CCo<sub>2</sub>OSr (Fmmm) / PET-OMat-S (machine-learned potential) (remark: doubtful: it relaxed to a cell whose proportions differ from the given one's by over 8%; without LO-TO splitting) / ω<sub>max</sub>(Γ): 866 1/cm
AlAsInSb (R3m), under +2.25% shear between [0001] and [11-20] / DFT (PBEsol) (remark: doubtful) / density of states N(E) averaged over approximately E<sub>F</sub> ± 0.2 eV: 0.041 states/eV per atom
24R-silicon carbide, under +2.4% shear between [0001] and [1-100] / MEAM (force field) / E<sub>strained</sub> − E<sub>unstrained</sub>: 2.131 meV per atom / shear stress component: 2.756 GPa
Fe<sub>2</sub>Ta (Fd-3m) / DFT (PBEsol) / atomic volume: 12.5 Å³/atom
N<sub>4</sub>NbTiZr<sub>2</sub> (Pmmm) / DFT (PBEsol) / computed E<sub>gap</sub>: 0.00 eV
BrI<sub>2</sub>PbRb (Pmmm), under a pressure of 1.5 GPa, starting symmetry P21/m / r2SCAN meta-GGA / cell length a: 4.364 Å / lattice parameter b: 5.715 Å / unit-cell edge length c: 8.336 Å / D<sub>calc</sub>: 5.003 g/cm³ / average nearest-neighbor distance ⟨d<sub>NN</sub>⟩: 3.230 Å / shortest distance between lead and a neighbouring atom: 2.857 Å
LiAlS2 (P3m1), +3% biaxial strain in the (0001) plane / HSE06 hybrid DFT / computed lowest direct band-gap energy E<sub>dir</sub>: 2.412 eV
NaCl-type sodium hydride, +1% equibiaxial strain in (001) / DFT (PBEsol) / computed lowest direct band-gap energy E<sub>dir</sub>: 4.482 eV
Mn<sub>2</sub>Pd (P-3m1) / DFT (PBE) (remark: not the ground state) / density of states N(E) averaged over approximately E<sub>F</sub> ± 0.2 eV: 0.961 states/eV per atom / average Fermi velocity: 2.922 10⁵ m/s / spin polarization P close to the Fermi level: 8.16 % / G<sub>H</sub>: 53.12 GPa / Young's modulus E in the Hill approximation: 134.1 GPa / elastic tensor component C<sub>11</sub>: 185.9 GPa
NZr<sub>2</sub> (P4<sub>2</sub>/mnm), +2.4% uniaxial deformation along [001] / DFT (PBEsol) / density of states N(E) averaged over approximately E<sub>F</sub> ± 0.2 eV: 0.524 states/eV per atom / E<sub>strained</sub> − E<sub>unstrained</sub>: 8.730 meV per atom / σ (uniaxial, tension positive): 7.357 GPa
Ag<sub>2</sub>Li (P2/m) / SevenNet-l3i5 (machine-learned potential) / atomic volume: 16.8 Å³/atom
AgHgMgSn (F-43m) / r2SCAN meta-GGA / density of states N(E) averaged over approximately E<sub>F</sub> ± 0.2 eV: 0.462 states/eV per atom / average Fermi velocity: 10.70 10⁵ m/s
Mn6ZnGeC2 (P4/mmm) / SevenNet-l3i5 (machine-learned potential) / lowest q = 0 optical phonon frequency ν<sub>opt</sub> (minus sign if imaginary): 90.90 1/cm
rutile (titanium dioxide), -0.5% equibiaxial strain in (001) / DFT (PBEsol) / lowest q = 0 optical phonon frequency ν<sub>opt</sub> (minus sign if imaginary): 78.01 1/cm / mean high-frequency relative permittivity: 7.909 / directionally averaged long-wavelength refractive index: 2.812 / n<sub>e</sub> − n<sub>o</sub>: 0.236 [measured: unstrained TiO2 (rutile, P42/mnm): electronic permittivity = 7.37 (weighted mean over directions), refractive index = 2.6 (single crystal, at 1000 nm), size of the birefringence = 0.287 (mean value)]
4H-Ge (P63/mmc), +1.5% biaxial strain in the (10-10) plane / PET-MAD-S 1.6 (machine-learned potential) / E<sub>strained</sub> − E<sub>unstrained</sub>: 4.383 meV per atom / average in-plane normal stress (+ tensile, − compressive): 1.914 GPa
Ag<sub>2</sub>S<sub>4</sub>SnSr (C2/m) / PET-OMat-S (machine-learned potential) (remark: without LO-TO splitting) / ω<sub>max</sub>(Γ): 252 1/cm
EuGaO<sub>3</sub> (C2/m), -1.6% uniaxial deformation along [100] / DFT (PBEsol) / atomic volume: 13.7 Å³/atom
CuInTe<sub>2</sub> (copper indium telluride) (C2/m) / DFT (PBEsol) / density of states N(E) averaged over approximately E<sub>F</sub> ± 0.2 eV: 0.659 states/eV per atom / average Fermi velocity: 5.862 10⁵ m/s
α-gallium oxide, +1.2% uniaxial deformation along [11-20] / DFT (PBEsol) (remark: doubtful) / harmonic mean of the directional hole effective masses: 1.365 m0
InAgCoCe2 (Pmc21), -1% equibiaxial strain in (100) / DFT (PBE) / atomic volume: 22.6 Å³/atom
ordered Ge<sub>0.125</sub>Si<sub>0.875</sub> (Amm2), +1% equibiaxial strain in (100) / optB86b-vdW / m<sub>e</sub>*: 0.31 m0
AuCu<sub>5</sub>Sn<sub>6</sub> (P-3m1), under an applied pressure of 2 GPa / DFT (PBEsol) / atomic volume: 18.6 Å³/atom
Cu<sub>3</sub>GeO<sub>6</sub>Sn<sub>2</sub> (Pmm2), under an applied pressure of 6 GPa / PBE+D3(BJ) / spin polarization P close to the Fermi level: -22.63 %
ordered Zr<sub>0.5</sub>Hf<sub>0.5</sub>N (P4/mmm) / DFT (PBE) / formation enthalpy: -1.74 eV per atom
PbSe, sheet, on the lattice of SnSe / DFT (PBEsol) (remark: without LO-TO splitting) / ω<sub>max</sub>(Γ): 162 1/cm
ordered Ga<sub>1.5</sub>In<sub>0.5</sub>O<sub>3</sub> (Cm) / DFT (PBE) / shortest In–neighbor distance in the first coordination shell: 2.119 Å / longest center-to-vertex distance in the In coordination polyhedron: 2.216 Å
Al<sub>3</sub>Ga<sub>3</sub>In<sub>2</sub>N<sub>8</sub> (Pm), Pm ordering, 67% unlike pairs / DFT-LDA (remark: doubtful: it includes the strain energy of another functional's geometry) / formation enthalpy: -0.88 eV per atom
Cs3BrI2 (C2/m), at 3 GPa / PBE+D3(BJ) / m<sub>e</sub>*: 0.44 m0
RuSe<sub>2</sub> (ruthenium diselenide) (Pnnm) / DFT (PBE) (remark: doubtful: it includes the strain energy of another functional's geometry) / formation enthalpy: -0.40 eV per atom [measured: RuSe2 (pyrite type, Pa-3): formation enthalpy = -161.5 kJ/mol (298 K)]
ordered InP<sub>0.8</sub>Sb<sub>0.2</sub> (R3m), -1% equibiaxial strain in (11-20) / DFT (PBEsol) / E<sub>strained</sub> − E<sub>unstrained</sub>: 1.648 meV per atom / average in-plane normal stress (+ tensile, − compressive): -1.054 GPa
AuCuO (Cmme) / DFT-LDA / computed E<sub>gap</sub>: 0.19 eV
Pb<sub>2</sub>ZrTiO<sub>6</sub> (PZT 50/50) (R3m) / HSE06 hybrid DFT (remark: doubtful: the step to a band edge, which was taken from another method's bands, may not hold here) / computed lowest direct band-gap energy E<sub>dir</sub>: 4.242 eV